Simulation summary

According to r²SCAN+rVV10, the reaction MoCl5 → MoCl5* (between the inhibitors) at a full inhibitor layer of aniline (bound by aniline + OH* → C6H6N* + H2O; 3.6 per nm²) on wurtzite CoO(0001) with 5.7 bridging OH per nm² (a model of cobalt's native oxide) (1.40 nm² cell) (remark: not checked against measurements; its electronic state is in doubt; the top may be a constrained point on the way into the layer) has a ΔE_TS (vs. separated reactants) of -1.36 eV.
At the harmonic transition-state theory on r²SCAN+rVV10//rev-vdW-DF2 level, Al(N(CH3)2)F2* → Al(N(CH3)2)F* + F* on the Al-terminated Al3Ti(110) surface (remark: the same calculation in rev-vdW-DF2 missed its lab check on barriers) shows a lg(k_fwd/s⁻¹) at 200 °C of 5.6, a lg(k_fwd/s⁻¹) at 300 °C of 6.9, a lg(k_fwd/s⁻¹) at 400 °C of 7.9, a log10 of the backward rate constant in site⁻¹ s⁻¹ at 300 °C and unit coverages of 11.3 and a base-10 logarithm of the reactive sticking coefficient at 300 °C of 0.0.
According to optB88-vdW//rev-vdW-DF2, the bond scission of adsorbed SiBr3N(CH3)2 that gives N(CH3)2* and SiBr3* on Si-terminated C54-type TiSi2(111) (remark: not checked against measurements) has a Δ_rE for separately adsorbed species of -0.60 eV.
According to HSE06 hybrid DFT, Al on Si's site next to interstitial Co in diamond cubic Si (space group Fd-3m) (charge 0, spin 1, about C3v symmetry, nucleus: Co with 1 Al at 2.42 Å and 9 Si at 2.47 to 2.77 Å, part of the defect and with the most spin) (remark: not checked against measurements) has a quadrupolar coupling constant C_Q of ⁵⁹Co of 8.89 MHz and a η of 0.00.
At the PBEsol + Kubo-Greenwood level, random substitution of silicon by germanium in nickel disilicide (space group Fm-3m) (c = 2.9/100 per lattice site, or 4% relative to Si sites only, static ions, directional average) (remark: not checked against measurements; the extrapolation to zero broadening is over 20% unsure; may be somewhat high, as the method gives the perfect crystal a resistivity too) shows a residual resistivity ρ_0 of 4.7 uOhm cm and a concentration-normalised residual resistivity of the defects of 1.6 μΩ cm per % of sites.
According to r2SCAN meta-GGA, an O atom (neighbours Zn at 1.93 Å (which has 5 O), Zn at 1.94 Å (4 O), In at 2.17 Å (5 O), In at 2.30 Å (4 O); 3.43 Å from the defect) at an O vacancy (charge +1; the missing O was bonded to 2 In and 1 Zn; nearest metals In at 2.0 Å, Zn at 2.1 Å, In at 2.3 Å, In at 3.1 Å and Zn at 3.8 Å) in amorphous In-Zn-O with In:Zn = 1:1 (remark: a learned potential made the glass; it may ionize in a larger cell; this form is never the stable one in HSE06) has a s-channel spin population in the atom's projector augmented-wave sphere of 0.006 electrons and a p-projected spin density integrated over the atomic PAW sphere of 0.043 electrons.
According to r2SCAN meta-GGA, polar orthorhombic (Pca21) Hf0.5Zr0.5O2 with Ca on 3.12% of the cation sites and compensating vacancies on 1.56% of the O sites ((001)-oriented film at -2% biaxial strain, single Zr16Hf15CaO63 special quasirandom structure) (remark: not checked against measurements) has a mean static dielectric constant at fixed strain of 22.1, a clamped out-of-plane dielectric constant of the film (static) of 24.6, an average ion-clamped dielectric constant ε_∞ of 4.82, a static dielectric constant along the long a axis at fixed strain of 19.2, an ε_22(0), electronic plus ionic, at fixed strain of 22.6 and a static relative permittivity ε_r along the polar c-axis at constant strain of 24.6.
According to rev-vdW-DF2, an adlayer of CO on the Al-terminated (110) surface of Al3Ta (slab area 1.4 × 10⁻¹⁴ cm² per cell) (remark: at best metastable in rev-vdW-DF2) has a φ (coverage 13.6 nm⁻²) of 5.01 eV and a Δq_Bader per adsorbate (mean, negative for electron gain) at 13.6 nm⁻² of -0.82 e.
At the LC-ωPBE-D3(BJ)/SMD//B3LYP-D4 level, Si–Si bond cleavage in the SiGe cluster model SiH2(OH)-Si(GeH3)3 by F⁻ in aqueous solution (3 additional explicit H₂O, etchant at 1 mol L⁻¹, associative reaction path) (remark: this method missed its lab check; in ωB97M-V/SMD it lies below a neighboring minimum, so is no barrier from that side) shows a ΔG_TS2 (Si-Si breaking, T = 25 °C, relative to the free reactants) of 59.1 kJ/mol.
According to PBEsol + Boltzmann transport with a constant mean free path, LaRu4Sb12 (space group Im-3) (r2SCAN structure) (remark: the same calculation in r2SCAN missed its lab check) has a normal Hall coefficient at 295 K (low field, negative for n-type conduction) of 16.1 ×10⁻¹⁰ m³/C.
According to DFT-LDA, NdGaO3 (perovskite) (stress-free Pnma structure, pseudocubic axes a ≤ b ≤ c, single domain, 0 K, constant strain) has a lowest principal value of the static dielectric constant κ of 18.9, an intermediate principal static dielectric constant of 19.8 and a largest principal static dielectric constant of 20.3.
At the ωB97M-V/SMD//B3LYP-D4 with no outer waters level, the aqueous conversion of [Mn(C3H4N2)(OH)(H2O)4]⁺ (octahedral, sextet, ligand bound by 1 ring N, protonated at ring N) to [Mn(C3H3N2)(H2O)5]⁺ (octahedral, sextet, ligand bound by 1 ring N) (balanced by liquid water; ligand, in any protonation state: pyrazole) (remark: not checked against measurements) shows a standard-state Gibbs free energy change (25 °C) of 4.4 kJ/mol.
According to DD-PBE0 on HSE06 geometries, the complex formed by an Al-for-Ti substitution and the O vacancy (Al_Ti–V_O) in rutile titanium(IV) oxide (charge +2, spin 1/2, about C1 symmetry, nucleus: O with 1 Al at 1.92 Å and 2 Ti at 2.18 to 2.20 Å, with the most spin) has an isotropic ¹⁷O hyperfine constant A_iso of -43.5 MHz, a ¹⁷O anisotropic hfi parameter (A∥ − a)/2 of -124 MHz, a nuclear quadrupole coupling constant of ¹⁷O of -12.8 MHz and a site spin magnetisation (Voronoi-cell integration) of 0.825 electrons.
According to r²SCAN+rVV10, the reaction BH3(g) → BH2* + H* (dissociative adsorption) at the two atoms of one dimer (bare Si and bare Si) on clean (001)-oriented Si0.75Ge0.25 surface with a 2×1 surface unit cell (slab model with a 2.41 nm² lateral cell) (remark: one random arrangement of the alloy) has a new B-Si bond length in the product of 1.94 Å and a new H-Si bond length in the product of 1.50 Å.
At the r2SCAN meta-GGA level, a free-standing 2.97 nm thick (111) film of Nb (space group Im-3m) (31 atomic layers, 300 K, current along [10-1], by projection on atomic spheres) (remark: a slightly lower magnetic state may exist) shows a G_layer/G_total (ballistic, layer 7 from the top) of 3.4 %, a G_layer/G_total (ballistic, layer 8 from the top) of 3.4 %, a G_layer/G_total (ballistic, layer 9 from the top) of 3.6 %, a G_layer/G_total (ballistic, layer 10 from the top) of 3.7 %, a G_layer/G_total (ballistic, layer 11 from the top) of 3.7 % and a G_layer/G_total (ballistic, layer 12 from the top) of 3.6 %.
At the r²SCAN ΔSCF on r²SCAN+rVV10 geometries level, a surface Hf atom (bonded to 6 O, and to Cl of the adsorbate; 1.2 Å below the adsorbate-free surface's top heavy atom; one of 2 alike) beside the adsorbed product of the step HfCl3* → HfCl2* + Cl* (earlier: HfCl4 dissociates at its bond to Cl) on bare m-HfO2(-111) surface (adsorption density 0.76 nm⁻²) (remark: its lab check passed, but had no case like this; the product may have lower forms; less sure for a transition metal in a compound) shows a Hf 4f7/2 binding energy shift relative to the substrate peak of 0.17 eV, an initial-state contribution to the Hf 4f7/2 core-level shift relative to the substrate peak of 0.14 eV and a relaxation contribution to the Hf 4f7/2 chemical shift with respect to the substrate peak of 0.03 eV.
At the RPBE level, P→Al substitution (P in place of Al) at the Σ3 (111)[1-10] symmetric tilt GB in CsCl-structure RuAl (0.62 nm² per solute atom) (remark: not checked against measurements; the fracture surfaces are metastable) shows a Rice-Wang change in work of separation per solute atom, solute at its most stable site on either fracture surface (negative if embrittling) of -0.98 eV.
At the r²SCAN on PBEsol geometries level, site-exchange disorder in TiAl2 (space group Cmmm) (long-range order parameter S = -0.01, with 1 fully ordered and 0 fully disordered) (remark: run without spin, though such a defect may be magnetic) shows a N(E_F) of 0.68 states/(eV atom) and an energy per atom relative to the perfect crystal of 0.229 eV/atom.
According to B2GP-PLYP-D3(BJ)//ωB97X-D3(BJ), the gas-phase dissociative electron attachment e⁻ + AsHEt → AsH⁻ + C2H5 (remark: not checked against measurements) has a minimum energy thermochemically required for the reaction at 0 K of 1.37 eV.
According to HSE06 hybrid DFT, missing O atom near the interface of amorphous Al2O3 with amorphous InGaZnO4 (z = 2.5 Å into a-InGaZnO4 (z = 0 at interface 2), bonding neighbors: 1 Ga, 2 In, 1 Zn) (remark: one site in one model; a metastable level; a nearby site is lower; a lower state of another sort isn't counted; not converged with the cell's size; this method missed its lab check) has a thermodynamic charge-state transition energy (+1/0) measured from the valence band top of amorphous InGaZnO4 of 1.22 eV, a trap level (+1/0) below E_C of a-InGaZnO4 of 1.40 eV, a thermodynamic charge-state transition energy (+1/0) measured from the valence band top of amorphous Al2O3 of 1.12 eV and a trap level (+1/0) below E_C of a-Al2O3 of 4.32 eV.
At the scalar-relativistic r²SCAN level, an isolated pair of neutral He and Ga atoms (lowest electronic state found, relative to the separate atoms) (remark: not checked against measurements) shows an interatomic potential energy U(r) at r = 0.3 Å of 523.4 eV, an interatomic potential energy U(r) at r = 0.35 Å of 356.8 eV, an interatomic potential energy U(r) at r = 0.4 Å of 254.1 eV, an interatomic potential energy U(r) at r = 0.45 Å of 187.6 eV, an interatomic potential energy U(r) at r = 0.5 Å of 142.3 eV and an interatomic potential energy U(r) at r = 0.6 Å of 85.42 eV.
At the ωB97X-D3(BJ) level, gaseous SnF4(py)⁻ (doublet, anion of: tetrafluoro(pyridine)tin) shows a maximum bond angle θ(F-Sn-N) of 172 deg.
According to HSE06+rVV10 on r²SCAN+rVV10 geometries, one Ir atom on free-standing monolayer h-BN with a four-atom hole (one N and its three neighbours) whose 6 rim atoms each carry one H (remark: the same calculation in r2SCAN+rVV10 missed its lab check) has a relative energy of the permeation transition state (reference: isolated atom) of -0.20 eV and an energy relative to an adatom on the pristine sheet at the transition state for passing through of 0.70 eV.
At the ωB97M-V//ωB97X-D3(BJ) level, the gas-phase ion-pair formation e⁻ + SiMeEt → SiEt⁺ + CH3⁻ + e⁻ (remark: not checked against measurements) shows a minimum energy thermochemically required for the reaction at 0 K of 9.75 eV.
According to r2SCAN meta-GGA, an O vacancy in amorphous In-Ga-Zn oxide (In:Ga:Zn = 1:1:4) (remark: a learned potential made the glass; not checked against measurements) has a σ of the lowest one-hop vacancy barrier over sites, charge +2 of 0.32 eV.
At the CCSD(T)//ωB97X-D3(BJ) level, the gas-phase ion-pair formation e⁻ + GaCl(NMe2) → GaCl⁻ + NMe2⁺ + e⁻ (remark: not checked against measurements; a ground state's spin is unsure; the ion is taken intact, though it has a lower isomer) shows a minimum energy thermochemically required for the reaction at 0 K of 9.66 eV.
At the rev-vdW-DF2 level, S-substitutional As in freestanding ML 1T-PtS2 (remark: not checked against measurements) shows a ΔH_f for q = 0 with solid As and α-S as reservoirs of 1.24 eV.
At the r²SCAN+rVV10 level, a 5-atom W cluster on bare distorted cubic TaN(100) (minimum-energy configuration found, non-reacted with the surface) (remark: this method missed its lab check; rests on an intact structure that is metastable against reacting with the surface; the slab's magnetism may be an artefact; a soft, vacancy-free slab, unlike the real crystal) shows an E_b/n relative to isolated adatoms (positive = attractive) of 1.93 eV, an E/atom above the bulk metal of 2.22 eV, a binding energy per atom relative to free atoms (positive = bound) of 6.14 eV and an energy to split into supported clusters of 3 and 2 atoms of 3.68 eV.
According to r2SCAN meta-GGA, an interstitial Cl atom (Cl_i) in normal spinel magnesium aluminium oxide has a closest chlorine–oxygen distance, charge state +2 of 1.62 Å and a closest chlorine–oxygen distance, charge state +1 of 1.63 Å.
According to ωB97X-D3(BJ), the transition state for the gas-phase silylation reaction Ga(C2H5)3 + SiH4 → Ga(C2H5)2(SiH3) + C2H6 (along the singlet reaction coordinate) has an imaginary frequency magnitude of 1388 1/cm, a r_Ga–H (extra reactant–reactant bond) of 1.67 Å, a Mayer bond order (MBO) of the additional Ga–H bond linking the reactants of 0.28 and a total Hirshfeld charge of the reactant 1 fragment of 0.04 e.
According to a collision-limit estimate on CCSD(T)//PBE0-D3(BJ), the gas-phase reaction NI3 → NI2 + I (remark: not checked against measurements) has a log10(k∞,max/s⁻¹) at 200 °C of 5.7, a log10(k∞,max/s⁻¹) at 300 °C of 7.6 and a log10(k∞,max/s⁻¹) at 400 °C of 9.0.
According to a collision-limit estimate on r²SCAN-D4//PBE0-D3(BJ), the gas-phase reaction Zr(CH2Ph)Cl3 → ZrCl3 + CH2Ph (remark: not checked against measurements) has a log10(k∞,max/s⁻¹) at 200 °C of -8.0, a log10(k∞,max/s⁻¹) at 300 °C of -3.3 and a log10(k∞,max/s⁻¹) at 400 °C of 0.1.